Calculated properties

orthorhombic Al2CTe in Pna21, #33, wavelength: 405, thickness: 400, diameter: 20, bias: 0.8, gap: HSE06, bands: semilocal / HSE06, with r²SCAN's spin-orbit correction / calculated photodiode Eg: 2.13 eV